Simulation summary

| Crystal | Space group | System | Method | Remark | Result |
|---|---|---|---|---|---|
| Cu$_2$VS$_4$ | - | 2D sheet | PBEsol | - | density of electronic states g(E) within roughly 0.4 eV on either side of the Fermi level 0.642 states/eV per atom; electron spin polarization in an energy window around E$_F$ -13.18 %; max. atomic spin moment m$_s$ 0.130 Bohr magnetons |
| Ta5VN10 | Amm2 | - | r²SCAN | - | D$_{calc}$ 9.119 g/cm3; mean NN distance 1.980 Å; a-axis length 10.13 Å; b 3.862 Å; unit cell dimension c 10.20 Å; average distance between Ta and its 6 nearest neighbours 2.084 Å |
| InGa$_2$As$_3$ | C222$_1$ | - | HSE06 | - | computed bandgap 0.86 eV |
| ZrGa$_2$Al$_3$(001) | C2/c | 3.9 Å film | LDA | - | workfunction 4.37 eV |
| Nb$_5$Ru$_6$Pd(001) | Immm | 12.7 Å film | r2SCAN+SOC | - | workfunction 4.60 eV |
| ordered Hf$_{0.5}$Zr$_{0.5}$Si(110) | P4/mmm | 13.3 Å film | r²SCAN | - | surface energy σ 1.11 J m⁻² |
| rock-salt ZrN | Fm-3m | Ru substituting for Zr, 12.5% Ru | r²SCAN | - | a-axis length 4.600 Å; average distance from the impurity site to the 6 nearest atoms 2.394 Å; change in average atomic volume 0.882 % |
| Hf$_4$MnRh$_3$(110) | P4/mmm | 6.8 Å film | r²SCAN | doubtful | surface energy σ 1.75 J m⁻² |